Computed values

Within r²SCAN, TiScLa2S6 [P2_1/c] is found to have a pressure derivative of the band gap of -18.7 meV/GPa, a calculated derivative of the band gap with respect to ln V of 1.49 eV, a calculated rate of change of the minimum vertical gap with the natural logarithm of volume of 1.45 eV, a logarithmic volume derivative of the magnetic moment of 0.49 and a B of 79.6 GPa.